With transition-state theory on r2SCAN+rVV10, we obtain for the reaction Mo(MeCp)(CO)2(NO) → O* + C8H7MoNO2* (Mo(MeCp)(CO)2(NO) = dicarbonyl(methylcyclopentadienyl)(nitrosyl)molybdenum) at a full inhibitor layer of aniline (bound by aniline → C6H6N* + ½ H2; 2.7 per nm²) on clean (110) surface of tungsten (1.48 nm² surface unit cell, gas-phase pressure of 10 Pa) (remark: not checked against measurements; a product has no bond to the surface, and might desorb; from a constrained structure, not a true saddle; the top is only an upper limit; the top may be a constrained point on the way into the layer; with estimated vibrations) a log10 of the site-normalised net rate (s⁻¹) at 150 °C, parallel reactions not considered of 4.2.
With rev-vdW-DF2//r2SCAN+rVV10, we obtain for MoO2Cl2 adsorbed on a full inhibitor layer of 1,2-ethanedithiol (bound by ethanedithiol → C2H5S2* + ½ H2; 3.4 per nm²) on bare TiN(100) (1.78 nm² cell) (remark: not checked against measurements; the inhibitors move aside, over an unknown barrier; the reference layer relaxed to a lower form) a molecular ΔE_ads (negative for binding) of -1.70 eV.
Calculations on the reaction O-H* + CoCp(CO)2 → O-Co(CO)2* + CpH (CoCp(CO)2 = dicarbonyl(cyclopentadienyl)cobalt) at a full inhibitor layer of acetic acid (bound by AcOH + OH* → C2H3O2* + H2O; 3.4 per nm²) on amorphous SiO2 with 4.1 OH per nm² (1.45 nm² cell) with HSE06-D3(BJ)//r2SCAN+rVV10 (remark: not checked against measurements; from a constrained structure, not a true saddle; one patch of a glass that a learned potential made; the slab has a lower form) yield a ΔE‡ relative to the separated reactants of 2.48 eV, an activation barrier from the adsorbed state of 3.15 eV and a change in transition-state energy due to the inhibitor (inhibited − uninhibited, most favorable site on each) of 1.44 eV.
With rev-vdW-DF2//r2SCAN+rVV10, we obtain for the reaction O-[C5H10F3Si]* + Hf(NMe2)4 → O-Hf(NMe2)3* + [C5H10F3Si]NMe2 (Hf(NMe2)4 = tetrakis(dimethylamido)hafnium) at a full inhibitor layer of (dimethylamino)dimethyl(3,3,3-trifluoropropyl)silane (bound by SiMe2(C2H4CF3)(NMe2) + H* → SiC5H10F3* + C2H7N; 1.7 per nm²) on amorphous HfO₂ with 6.7 OH/nm² (cell footprint 1.19 nm²) (remark: not checked against measurements; an unconfirmed saddle; one patch of a glass that a learned potential made; other bonds change too) a ΔE‡ relative to the separated reactants of 0.57 eV and an activation barrier from the adsorbed state of 1.23 eV.
Calculations on H2 adsorbed on β-Si3N4(0001) with 6.0 OH and 6.0 NH per nm², carrying the product of O-H* + RuCp2 → O-Ru(C5H5)* + CpH (cell footprint 1.50 nm²) with transition-state theory on rev-vdW-DF2//r2SCAN+rVV10 (remark: not checked against measurements; the slab has a lower form) yield an activation energy for molecular desorption from the Arrhenius equation at 250 °C of 0.40 eV, a decadic logarithm of the molecular desorption rate constant in s⁻¹ at 150 °C of 10.5, a decadic logarithm of the molecular desorption rate constant in s⁻¹ at 250 °C of 11.4, a decadic logarithm of the molecular desorption rate constant in s⁻¹ at 350 °C of 12.1 and a decadic logarithm of the molecular desorption rate constant in s⁻¹ at 450 °C of 12.5.
With r2SCAN+rVV10, we obtain for the reaction [C4H9S]* + Hf(MeCp)2Me2 → Me* + [C4H9S]Hf(MeCp)2Me (Hf(MeCp)2Me2 = dimethylbis(methylcyclopentadienyl)hafnium) at a full inhibitor layer of butanethiol (bound by BuSH → C4H9S* + ½ H2; 5.7 per nm²), less one molecule per cell, on bare Ru(0001) (1.57 nm² cell) (remark: not checked against measurements; from a constrained structure, not a true saddle) a ΔE‡ relative to the separated reactants of 3.82 eV and an activation barrier from the adsorbed state of 4.52 eV.
Calculations on the reaction [C4H9S]* + Hf(NMe2)4 → NMe2* + [C4H9S]Hf(NMe2)3 (Hf(NMe2)4 = tetrakis(dimethylamido)hafnium) at a full inhibitor layer of butanethiol (bound by BuSH → C4H9S* + H*; 3.6 per nm²) on unpassivated (111)-oriented CoSi₂ with a terminal Si-Co-Si trilayer (1.10 nm² surface unit cell, gas-phase pressure of 10 Pa) with transition-state theory on r2SCAN+rVV10 (remark: not checked against measurements; a higher saddle may lie on the way; from a constrained structure, not a true saddle; the true top may be higher; with estimated vibrations) yield a log10 of the prefactor of the reaction from the adsorbed state in s⁻¹ at 250 °C of 7.4 and a log10 of the forward rate constant from the adsorbed state (s⁻¹) at 250 °C of -27.0.
With transition-state theory on optB88-vdW//r2SCAN+rVV10, we obtain for H2 adsorbed on amorphous Ta₂O₅ surface with 4.7 OH groups per nm² after bis(tert-butylimido)bis(dimethylamido)molybdenum reacts with O-H* to form O-Mo(NtBu)2(NMe2)* and release dimethylamine (cell footprint 1.27 nm²) (remark: not checked against measurements; one patch of a glass that a learned potential made; the reference surface relaxed to a lower form; the slab has a lower form) a decadic logarithm of the molecular desorption rate constant in s⁻¹ at 150 °C of 12.9, a decadic logarithm of the molecular desorption rate constant in s⁻¹ at 250 °C of 12.9, a decadic logarithm of the molecular desorption rate constant in s⁻¹ at 350 °C of 12.9 and a decadic logarithm of the molecular desorption rate constant in s⁻¹ at 450 °C of 12.8.
With transition-state theory on HSE06-D3(BJ)//r2SCAN+rVV10, we obtain for tricarbonyl(2,3-dimethylbutadiene)ruthenium adsorbed on F-terminated amorphous Al₂O₃ (7.2 F nm⁻²) (cell footprint 1.11 nm²) (remark: not checked against measurements; one patch of a glass that a learned potential made; the slab has a lower form) an activation energy for molecular desorption from the Arrhenius equation at 250 °C of 1.13 eV, a decadic logarithm of the molecular desorption rate constant in s⁻¹ at 150 °C of 5.1, a decadic logarithm of the molecular desorption rate constant in s⁻¹ at 250 °C of 7.7, a decadic logarithm of the molecular desorption rate constant in s⁻¹ at 350 °C of 9.4 and a decadic logarithm of the molecular desorption rate constant in s⁻¹ at 450 °C of 10.6.
Calculations on the initial uptake of bis(ethylbenzene)molybdenum with no inhibitor on Si(100)-(2×1), with one Cl on each dimer atom versus amorphous SiO2 with 4.1 OH per nm² (precursor at 10 Pa) with transition-state theory on rev-vdW-DF2//r2SCAN+rVV10 (no better than guessing on published processes) (remark: this method missed its lab check on sticking probabilities; first steps on ideal surfaces, not a film's selectivity; one patch of a glass that a learned potential made; the limits are for a further step that takes 1 s or no time; the slab has a lower form; this approach missed its lab check on selectivity; uptake on Cl-terminated Si is rough; uptake on SiO2 is rough) yield a log10 relative uptake rate (Cl-terminated Si vs. SiO₂, 150 °C, lower limit) of -16.2, a log10 relative uptake rate (Cl-terminated Si vs. SiO₂, 250 °C, lower limit) of -13.4, a log10 relative uptake rate (Cl-terminated Si vs. SiO₂, 350 °C, lower limit) of -11.5, an upper-bound log10 relative uptake rate on Cl-passivated Si with respect to SiO₂ at 150 °C of -13.9, an upper-bound log10 relative uptake rate on Cl-passivated Si with respect to SiO₂ at 250 °C of -8.9 and an upper-bound log10 relative uptake rate on Cl-passivated Si with respect to SiO₂ at 350 °C of -5.4.
Calculations on the reaction C6H11* + H2 → C6H12 + H* at a full inhibitor layer of 3-hexyne (bound by hexyne + H* → C6H11*; 2.7 per nm²) on amorphous WO₃ slab with a surface OH density of 4.1 per nm², modeling the native oxide on tungsten (1.46 nm² surface unit cell, gas-phase pressure of 10 Pa) with transition-state theory on r2SCAN+rVV10 (remark: this method missed its lab check on layers' densities and losses; an approximate top, which may be no true saddle; one patch of a glass that a learned potential made; with estimated vibrations) yield a log10 of the prefactor of the reaction from the adsorbed state in s⁻¹ at 250 °C of 12.1 and a log10 of the forward rate constant from the adsorbed state (s⁻¹) at 250 °C of -13.8.
With transition-state theory on rev-vdW-DF2//r2SCAN+rVV10, we obtain for the reaction Mo(CO)6 → Mo(CO)5* + CO on Si0.5Ge0.5(100), with OH on each dimer's Si and H on its Ge, on alternate sides of the row (1.22 nm² cell, gas at 10 Pa) (remark: this method missed its lab check on sticking probabilities; one random arrangement of the alloy) an Arrhenius activation energy for reaction from the adsorbed state (250 °C) of 1.23 eV, a log10 of the forward rate constant from the adsorbed state (s⁻¹) at 250 °C of 0.9, a log10 of the rate constant of the reverse reaction in s⁻¹ at 250 °C of 8.5 and a base-10 logarithm of the reactive sticking coefficient, 250 °C of -12.4.
With transition-state theory on rev-vdW-DF2//r2SCAN+rVV10, we obtain for the reaction Ru(tmm)(CO)3 → Ru(tmm)(CO)2* + CO* (Ru(tmm)(CO)3 = tricarbonyl(trimethylenemethane)ruthenium) at a full inhibitor layer of (dimethylamino)trimethylsilane (bound by SiMe3(NMe2) → SiC5H14N* + ½ H2; 2.0 per nm²) on clean (0001) surface of cobalt (1.47 nm² surface unit cell, gas-phase pressure of 10 Pa) (remark: not checked against measurements; from a constrained structure, not a true saddle; the inhibitors move aside, over an unknown barrier; the product can fall back, so it assumes a further step that takes 1 s; the top may be a constrained point on the way into the layer; with estimated vibrations) a log10 of the site-normalised net rate (s⁻¹) at 150 °C, parallel reactions not considered of 1.2, a log10 of the site-normalised net rate (s⁻¹) at 250 °C, parallel reactions not considered of 0.8 and a log10 of the site-normalised net rate (s⁻¹) at 350 °C, parallel reactions not considered of 0.4.
Calculations on the reaction O-H* + MoCl5 → O-MoCl4* + HCl on Si(100)-2×1 fully covered by H–Si–Si–OH dimers with the same orientation along the row (cell footprint 1.18 nm²) with rev-vdW-DF2//r2SCAN+rVV10 (remark: not checked against measurements; other bonds change too) yield a reaction energy with the products still adsorbed, referenced to the separated reactants of -0.97 eV, a ΔE_rxn (separated reactants → separated products) of -0.68 eV and a ΔE_des (gaseous product) of 0.29 eV.
With r2SCAN+rVV10, we obtain for HfCl4 adsorbed on a full inhibitor layer of (dimethylamino)trimethylsilane (bound by SiMe3(NMe2) → SiC3H9* + C2H6N*; 1.1 per nm²), less one molecule per cell, on 0.50 ML O/Mo(110) in the (2×1) phase (3-fold hollow sites) (cell footprint 1.82 nm²) (remark: not checked against measurements) a molecular ΔE_ads (negative for binding) of -2.59 eV.
With optB88-vdW//r2SCAN+rVV10, we obtain for the reaction O-H* + Mo(NtBu)2(NMe2)2 → O-Mo(NtBu)(NHtBu)(NMe2)2* (Mo(NtBu)2(NMe2)2 = bis(tert-butylimido)bis(dimethylamido)molybdenum) on disordered RuO₂ layer on Ru(0001), with 3.8 OH per nm² (a model of ruthenium's native oxide) (cell footprint 1.57 nm²) (remark: r2SCAN+rVV10 missed its lab check on barriers; a structure isn't fully relaxed; includes a change of the surface's moments; its electronic state is in doubt; one patch of a glass that a learned potential made) an activation barrier from the adsorbed state of 0.86 eV.
With transition-state theory on rev-vdW-DF2//r2SCAN+rVV10, we obtain for the reaction HfCl4 → HfCl3* + Cl* at a full inhibitor layer of aniline (bound by aniline + OH* → C6H6N* + H2O; 4.9 per nm²), less one molecule per cell, on hydroxylated wurtzite ZnO(0001) (5.6 bridging OH/nm²) (1.44 nm² surface unit cell, gas-phase pressure of 10 Pa) (remark: not checked against measurements; from a constrained structure, not a true saddle; the polar slab has an unscreened field; the top may be a constrained point on the way into the layer; with estimated vibrations) an Arrhenius activation energy for reaction from the adsorbed state (250 °C) of 1.15 eV, a log10 of the forward rate constant from the adsorbed state (s⁻¹) at 250 °C of 0.5 and a base-10 logarithm of the reactive sticking coefficient, 250 °C of -12.4.
Calculations on the reaction Ru(acac)3 → Ru(acac)2* + acac* (Ru(acac)3 = tris(acetylacetonato)ruthenium) on clean distorted cubic-phase TaN(100) (1.54 nm² surface unit cell, gas-phase pressure of 10 Pa) with transition-state theory on rev-vdW-DF2//r2SCAN+rVV10 (remark: this method missed its lab check on sticking probabilities; a structure isn't fully relaxed; from a constrained structure, not a true saddle; its electronic state is in doubt; the ideal slab's distortion is peculiar to this cell; with estimated vibrations) yield a base-10 logarithm of the reactive sticking coefficient, 250 °C of 0.0.
Calculations on the reaction Ru(acac)3 → C15H20O6Ru* + H* (by C-H scission; Ru(acac)3 = tris(acetylacetonato)ruthenium) on clean (111) surface of platinum (1.67 nm² surface unit cell, gas-phase pressure of 10 Pa) with transition-state theory on r2SCAN+rVV10 (remark: this method missed its lab check on sticking probabilities; assumes that the H is carried off; its electronic state is in doubt; the adsorbed molecule has a nearly broken bond) yield a log10 of the site-normalised net rate (s⁻¹) at 150 °C, parallel reactions not considered of -2.4, a log10 of the site-normalised net rate (s⁻¹) at 250 °C, parallel reactions not considered of 0.3, a log10 of the site-normalised net rate (s⁻¹) at 350 °C, parallel reactions not considered of 2.2 and a log10 of the site-normalised net rate (s⁻¹) at 450 °C, parallel reactions not considered of 3.4.
Calculations on the reaction C4H9S* + H2O → BuSH + OH* at a full inhibitor layer of butanethiol (bound by BuSH + OH* → C4H9S* + H2O; 5.7 per nm²) on wurtzite CoO(0001) with 5.7 bridging OH per nm² (a model of cobalt's native oxide) (1.40 nm² cell) with r2SCAN+rVV10 yield a newly formed O-Co bond length in the product of 1.93 Å.
With transition-state theory on rev-vdW-DF2//r2SCAN+rVV10, we obtain for the reaction C4H12NOSi* + H2O → C4H13NOSi + OH* at a full inhibitor layer of bis(dimethylamino)dimethylsilane (bound by SiMe2(NMe2)2 + H* → SiC4H12N* + C2H7N; 2.0 per nm²) on amorphous MoO₃ with 4.1 OH/nm² (model of the native oxide on Mo) (1.46 nm² surface unit cell, gas-phase pressure of 10 Pa) (remark: r2SCAN+rVV10 missed its lab check on layers' densities and losses; from a constrained structure, not a true saddle; one patch of a glass that a learned potential made; with estimated vibrations) a log10 of the site-normalised net rate (s⁻¹) at 150 °C, parallel reactions not considered of -5.0, a log10 of the site-normalised net rate (s⁻¹) at 250 °C, parallel reactions not considered of -3.4, a log10 of the site-normalised net rate (s⁻¹) at 350 °C, parallel reactions not considered of -2.3 and a log10 of the site-normalised net rate (s⁻¹) at 450 °C, parallel reactions not considered of -1.5.
With transition-state theory on optB88-vdW//r2SCAN+rVV10, we obtain for H2O adsorbed on a full inhibitor layer of trimethoxy(propyl)silane (bound by Si(nPr)(OMe)3 → SiC5H13O2* + CH3O*; 1.3 per nm²) on bare C54 TiSi₂(001) surface (1.57 nm² surface unit cell, gas-phase pressure of 10 Pa) (remark: r2SCAN+rVV10 missed its lab check on layers' densities and losses; the slab has a lower form) a log10(equilibrium coverage) of the molecularly adsorbed species at 250 °C, as a fraction of sites and with reactions neglected of -3.7.
Calculations on the reaction Ru(dmbd)(CO)2* + H2 → Ru(dmbd)(CO)2(H2) (which leaves the surface) on hydroxylated monoclinic ZrO2(-111), with 4.5 bridging OH per nm², carrying the product of Ru(dmbd)(CO)3 → Ru(dmbd)(CO)2* + CO (cell footprint 1.33 nm²) with r2SCAN+rVV10 yield a Ru–H separation at the saddle point for the bond that forms of 2.20 Å, a Ru–O separation at the saddle point for the bond that breaks of 3.10 Å, a lower bound for the imaginary normal-mode frequency of the first-order saddle point of 135 cm-1 and a ZPE contribution to the energy of the transition state measured from the separated reactants of 0.03 eV.